Calculated properties

| formula | symmetry | system | method | result |
|---|---|---|---|---|
| AlSc2Y | Immm, No. 71 | - | r²SCAN | maximum ρλ over the transport axes 22.6 ×10⁻¹⁶ Ω m² |
| C6H6AgLiN4 | P2_1/c, No. 14 | - | r2SCAN+rVV10 | 4d-projected electron count per Ag site in the occupied bands 9.7; occupied Ag 4d band centre relative to the VBM -2.61 eV; 2p-projected electron count per C site in the occupied bands 2.7; occupied C 2p band centre relative to the VBM -4.70 eV; 2p-projected electron count per N site in the occupied bands 3.6; occupied N 2p band centre relative to the VBM -3.36 eV |
| Al3Ga2Zn2 | C2/m, No. 12 | - | r²SCAN | imaginary part of the dielectric constant due to interband transitions at 3 eV 7.3; imaginary part of the dielectric constant due to interband transitions at 5 eV 1.3 |
| Pt3Si4VY2 | P-4m2, No. 115 | - | r²SCAN | total DOS at the Fermi energy calculated with SOC 0.24 per eV per atom; spin-orbit-corrected cohesive energy E_coh 5.75 eV atom⁻¹ |
| Ga4In2Sn3 | C2/m, No. 12 | Sn-119 Mossbauer data | r²SCAN | average isomer shift relative to CaSnO3 or SnO2 2.60 mm/s |
| BaCaTe4 | P4/nbm, No. 125 | - | r2SCAN+rVV10 | bulk modulus B0 37 GPa |
| Mg8Zn3Ga2 | Cmmm | - | r²SCAN | volume-normalized absorption cross section of a small nanosphere in water (400–700 nm) 11 μm²/μm³; volume-normalized absorption cross section of a small nanosphere in water (700–1350 nm) 4.8 μm²/μm³ |
| AuIr2Ti3 | P4/mmm, No. 123 | - | r²SCAN | mean Bader basin volume V_Bader of Ti 9.7 Å3; mean Bader basin volume V_Bader of Ir 21.0 Å3; mean Bader basin volume V_Bader of Au 22.6 Å3 |
| CaCoZn | Cm | - | r²SCAN | μ_0M_s 0.28 T; spin polarization of the density of states at the Fermi level 32 % |
| Cu2HgSiTe2Se2 | Fmm2 | - | r2SCAN+rVV10 | effective mass of electrons 0.14 m_0 |
| Cu5SbSi | P4/mmm, No. 123 | - | r²SCAN | free-carrier plasma frequency 6.71 eV; RMS Fermi velocity 10.4 ×10⁵ m/s; ρλ 11.5 ×10⁻¹⁶ Ω m²; ħω_p,min 5.01 eV; ωp,max 7.42 eV; ρλ along the most favorable axis 9.50 ×10⁻¹⁶ Ω m² |
| O6PuRa2Sc | Fm-3m, No. 225 | - | HSE | calculated smallest valence-to-conduction band separation at the same k-point 2.83 eV |